{"compound": "CsRb2F3", "space_group": "Immm", "method": "r²SCAN shifted to the HSE06 gap", "direct optical absorption onset E_onset at 1 μm⁻¹ [eV]": 7.67, "calculated absorption onset energy minus bandgap [eV]": 0.36, "direct optical absorption onset E_onset at 10 μm⁻¹ [eV]": 8.55, "direct-transition absorption coefficient α(589 nm) [per μm]": 0.00, "photovoltaic efficiency limit of a 0.5 μm film from direct optical transitions [%]": 0.0}